Simulation summary

Compound  System  Method  Remark  Result
aluminium nitride  hafnium–zirconium complex (Hf_Al–Zr_Al), charge +1, spin 1/2, about C1 symmetry, nucleus: Al with 4 N at 1.88 to 1.90 Å, 5.43 Å from the atom with the most spin, mean of 2 alike  PBEsol on HSE06 geometries  -  quadrupole coupling eQVzz/h of ²⁷Al 2.56 MHz; net spin on the atom (in its Voronoi cell) 0.004 electrons
reaction 1/8 [Al(N(CH3)2)3]2(g) + Cu(P(CH3)3)Cp(g) + 1/4 H2(g) → Cu(s) + 1/4 Al(N(CH3)2)2Cp(g) + 3/4 CpH(g) + P(CH3)3(g) + 1/4 CH3NCH2(g)  -  r2SCAN+rVV10//rev-vdW-DF2  this method missed its lab check, putting depositions too far uphill  electronic reaction energy 0.31 eV; reaction free energy with each gas at 1 bar (200 °C) -0.36 eV; reaction free energy with each gas at 1 bar (300 °C) -0.48 eV; reaction free energy with each gas at 1 bar (400 °C) -0.61 eV